CsI6PbPu (P312, trigonal); r²SCAN+U; formation energy -1.32 eV per atom
Ba$_{2}$Pt$_{6}$InGe (C2/m); DFT (r2SCAN); electrons per atom (filled shells, In 5p) 2.3; band centre from the Fermi level (filled shells, In 5p) -3.13 eV; electrons per atom (filled shells, Ge 4s) 1.4; band centre from the Fermi level (filled shells, Ge 4s) -9.53 eV; electrons per atom (filled shells, Ge 4p) 2.9; band centre from the Fermi level (filled shells, Ge 4p) -3.94 eV
Eu$_{3}$(BO$_{3}$)$_{2}$F$_{3}$ (C2/c); DFT (r2SCAN); hole mass (at 2° from c) 10 m_e; hole mass (along b) 21 m_e
MoCrFe (Imma); DFT (r2SCAN); quadrupole coupling size (Cr) 6.29 MHz; highest NQR line (Cr) 3.16 MHz; field gradient Vzz (Fe) -3.01 ×10²¹ V/m²; field gradient's asymmetry (Fe) 0.56
HfZr2Pd4Sb4 (I-42m); DFT (r2SCAN); energy above hull 0.0 meV/atom; cohesive energy 4.84 eV/atom; density 8.42 g/cm³; formation energy with spin-orbit coupling -0.803 eV/atom
Fe$_{4}$RhPd$_{4}$ (I4/mmm); DFT (r2SCAN); electrons per atom (filled shells, Fe 3d) 6.5; band centre from the Fermi level (filled shells, Fe 3d) -3.58 eV; electrons per atom (filled shells, Rh 4d) 8.4; band centre from the Fermi level (filled shells, Rh 4d) -2.53 eV; electrons per atom (filled shells, Pd 4d) 9.3; band centre from the Fermi level (filled shells, Pd 4d) -3.43 eV
Fe5Co2 (C2/m); DFT (r2SCAN); elastic constant (C11) 283 GPa; elastic constant (C12) 155 GPa; elastic constant (C13) 118 GPa; elastic constant (C22) 293 GPa; elastic constant (C23) 148 GPa; elastic constant (C33) 312 GPa
Ca2Pd4InGe3 (P-4m2); DFT (r2SCAN); plasma frequency 4.85 eV; rms Fermi velocity 6.12 ×10⁵ m/s; resistivity times mean free path 13.2 ×10⁻¹⁶ Ω m²; lowest plasma frequency 3.47 eV; highest plasma frequency 5.41 eV; resistivity times mean free path along best axis 10.4 ×10⁻¹⁶ Ω m²
Fe2NbSn (Fm-3m); DFT (r2SCAN); colour CIELAB (L*) 75; colour CIELAB (a*) 4; colour CIELAB (b*) -5; colour CIELAB (C*) 7
ZrRhGa (P6$_{3}$/mmc); DFT (r2SCAN); resistivity times mean free path along worst axis 15.0 ×10⁻¹⁶ Ω m²
MnAl$_{2}$SeS$_{3}$ (P1); DFT (r2SCAN); largest spin moment within a sphere 4.23 μB
Fr$_{2}$LiAcBr$_{6}$ (Fm-3m); r²SCAN+rVV10; calculated band gap 4.83 eV